Calculated properties

We ran r²SCAN with semicore states on a Ga atom (bonded to 5 O at 1.89 to 2.08 Å) in non-crystalline Ga-Zn oxide of metal composition Ga:Zn = 5:1 (defect-free, quenched sample 8) (remark: such values missed their lab check; a learned potential made the glass) and found that its ⁷¹Ga quadrupole coupling constant (C_Q) is 20.7 MHz.

When a Ga atom (bonded to 5 O; to 6 O without the defect; 2.18 Å from the defect) at an O vacancy (charge 0; the missing O was bonded to 4 Ga; nearest metals Ga at 1.2 Å, Ga at 1.7 Å, Ga at 2.2 Å, Ga at 2.5 Å and Ga at 3.5 Å) in amorphous-phase Ga2O3 is calculated with LAK on r²SCAN geometries (remark: such values missed their lab check; a learned potential made the glass), the ⁷¹Ga quadrupole coupling constant (C_Q) is -17.1 MHz.